First-principles data

Calculations on W₆Ti₇O₃₀ [P3] with r2SCAN yield a calculated band gap Eg of 0.00 eV.
With r2SCAN, we obtain for PtPd₂Nb [I4̄m2] a calculated band gap Eg of 0.00 eV.